Computed values

H interstitial near where SiO₂ meets the (11̄00) face of GaN, distance to interface 1 = 0.1 Å, in a-SiO₂, CN(N) = 1 at q = +1, CN(N) = 1 at q = -1 / TASK (remark: one site in one model; the H stays a proton, with its electrons on the stack's own atoms; the same calculation in HSE06 missed its lab check) / (0/-1) charge transition level above the VBM of GaN: 2.57 eV
Al7BN8 (Cm), Fe on B's site, an ordered alloy / HSE (remark: this method missed its lab check on levels) / emission bandwidth at room temperature for hole capture by a center of charge -1: 0.61 eV
zinc-blende AlAs (F-43m), O on As's site next to interstitial H, charge +2, Cs symmetry, local vibrational mode: the 3rd highest of 7, a bend or wag of H across its bond to O / r²SCAN / proportion of the vibrational mode's kinetic energy localised on the hydrogen of the defect: 0.74 / proportion of the vibrational mode's kinetic energy localised on the oxygen of the defect: 0.16 / kinetic energy distribution (KED) fraction for the more strongly contributing of 2 Al atoms located 1.93 Å from the defect O: 0.04 / proportion of the vibrational mode's kinetic energy carried by an Al neighbour 1.93 Å away from the O of the defect (lesser share of 2 such neighbours): 0.04 / tilt of the defect H atom's oscillation direction away from ⟨100⟩: 12 °
dissociation of adsorbed Ir(CH₂CHCH₂)₃ into adsorbed Ir(CH₂CHCH₂)₂(CH₂CCH₂) and H on O-precovered Ir(211) (7.7 O atoms per nm²), lateral cell area: 1.82 nm² / optB88-vdW//rev-vdW-DF2 (remark: the same calculation in rev-vdW-DF2 missed its lab check on clean surfaces' barriers) / ETS − EIS, with the adsorbed reactant as initial state: 1.72 eV / ETS − E(gas-phase reactant): -0.66 eV
gaseous RuH(iPr-amd)(CO)2, name: dicarbonyl(N,N'-diisopropylacetamidinato)hydridoruthenium / binary-encounter-Bethe (BEB) theory on G0W0 levels//ωB97X-D3(BJ) (remark: not checked against measurements) / total EI cross section (50 eV): 37.6 Å² / total EI cross section (70 eV): 40.1 Å² / total EI cross section (100 eV): 39.3 Å² / total EI cross section (200 eV): 31.7 Å² / total EI cross section (500 eV): 18.8 Å² / total EI cross section (1000 eV): 11.5 Å²
HfSiO₄ (I4₁/amd), Ti incorporated on the Hf sublattice, charge -2, spin 1, about Cs symmetry, nucleus: Si with 4 O at 1.60 to 1.64 Å, 3.66 Å from the atom with the most spin, mean of 2 alike / HSE (remark: the isotropic part lacks core polarization) / Fermi-contact hyperfine coupling a for silicon-29: -1.91 MHz / ²⁹Si dipolar hyperfine coupling T (A∥ = a_iso + 2T): 0.27 MHz
SrTiO₃-based perovskite alloy with 4 Na on the Sr sublattice and 4 Nb on the Ti sublattice per 8 formula units, one SQS supercell relaxed to zero stress, P1 symmetry, pseudocubic a ≤ b ≤ c / DFT-LDA (remark: not checked against measurements) / cell length a: 3.837 Å / lattice parameter b: 3.869 Å / lattice parameter c: 3.896 Å / cell volume per formula unit: 57.83 Å^3
o-HfO₂ (Pca2₁), C incorporated on the O sublattice, 3-coordinate O site, mean O–Hf bond length 2.10 Å, spin-only moments 0 μB (charge 0) and 1 μB (charge -1), charge -1 in a higher-lying local minimum / r²SCAN (remark: a lower electronic state was found; one vibration describes it poorly; from an extrapolated curve; such barriers missed their lab check, and real ones can be far lower) / electron capture barrier Eb (classical, CCD, initial charge state q = 0): 0.03 eV
a-InGaZnO (In:Ga:Zn = 1:1:2), O atom (bonded to 1 Ga and 2 Zn; 3.43 Å from the defect) at an O vacancy with one H 4.3 Å away (charge -1; as H on metal; the missing O was bonded to 2 In and 2 Zn; the metals nearest to the vacant site are In at 1.7 Å, Zn at 1.9 Å, Zn at 2.0 Å, Zn at 2.6 Å and Zn at 3.3 Å) / HSE06 on r2SCAN geometries (remark: such values missed their lab check; a learned potential made the glass; it may ionize in a larger cell; metals trap two of the electrons, and in HSE06 such forms are almost never as stable as charge +1; includes a lasting rearrangement of the glass) / ¹⁷O quadrupolar coupling constant C_Q: 4.31 MHz
the reaction Ru(Me-amd)2(CO)2* → Ru(CH3NC(CH3)NCH2)(Me-amd)(CO)2* + H* on Ru(10-15) precovered with 10.6 B per nm², 1.69 nm² cell, Me-amd: N,N'-dimethylacetamidinate / rev-vdW-DF2 (remark: this method missed its lab check on clean surfaces' barriers; the barrier may be far too high, as the path may not begin at the reactant's lowest pose; the surface itself rearranges; the search may have missed a lower arrangement of the layer; it binds differently on the clean surface) / transition-state destabilisation relative to the clean surface, both energies referenced to the gas (positive = less stable): 2.29 eV
InF3(01-12), ligand transfer F* + AlCl(CH3)2 → CH3* + AlFCl(CH3), which hands CH3 to a top In atom (originally bonded to 6 F; already with 1 CH3 in place of as many F), 1.17 nm² cell / r2SCAN+rVV10 (remark: not checked against measurements) / E_ads before reaction (negative = bound): -2.45 eV / ΔE (separated reactants → separated products, most stable surface structure found): -0.17 eV
the reaction HI* → H* + I* on Si-terminated tetragonal MoSi2(112) precovered with 6.5 I per nm², 1.24 nm² cell / RPBE//rev-vdW-DF2 (remark: not checked against measurements; the surface itself rearranges; the layer rearranges into a lower form than its reference; the layer rearranges into a higher form than its reference, and a lower one may exist; the layer has a lower arrangement that the search missed) / ΔE_rxn (species adsorbed separately): 0.26 eV
InGaZnO4 (R3m) with Y on 6.25% of the Zn sites (7.7×10²⁰ cm⁻³), crystal with Ga and Zn in separate layers, periodic array of neutral dopants, at the undoped r2SCAN lattice, no spin-orbit coupling / r²SCAN (remark: not checked against measurements) / free-electron-to-donor ratio n/ND: 1
aqueous SnF3-OSn(OH)3, before any attack on the bond shown by the dash / B3LYP-D4/C-PCM / internuclear distance of the scissile Sn–O bond to the leaving group: 1.921 Å
a 6-atom Mg cluster on α-cristobalite SiO2(101) with 4.9 single silanols per nm², unreacted with the surface / GGA-PBEsol (remark: the same calculation in r2SCAN+rVV10 missed its lab check; may include a change of the surface itself; the flat form isn't level) / total energy difference, heaped or upright configuration minus flat-lying configuration: -0.73 eV
zinc-blende AlP, Pt incorporated on the Al sublattice, using elemental reference phases for the atomic chemical potentials / rev-vdW-DF2 with HSE06 band edges (remark: not checked against measurements) / formation energy with the Fermi level at midgap: 2.56 eV / q minimizing the formation energy E_f(q) at EF = Eg/2 above the VBM: 0.00 e